First-principles data

r2SCAN+rVV10 predicts that amorphous 86.6SiO₂·7K₂O·6.4TiO₂ (remark: a learned potential made the glass; the cells have voids) has an isochoric specific heat capacity from harmonic phonons at 100 K of 0.285 J/(g K), an isochoric specific heat capacity from harmonic phonons at 150 K of 0.427 J/(g K), an isochoric specific heat capacity from harmonic phonons at 200 K of 0.545 J/(g K), an isochoric specific heat capacity from harmonic phonons at 250 K of 0.643 J/(g K), an isochoric specific heat capacity from harmonic phonons at 300 K of 0.725 J/(g K) and an isochoric specific heat capacity from harmonic phonons at 400 K of 0.851 J/(g K).
r2SCAN meta-GGA gives amorphous Si52Ta31Y17 oxide (remark: a learned potential made the glass) a formation energy of -3.047 eV atom⁻¹.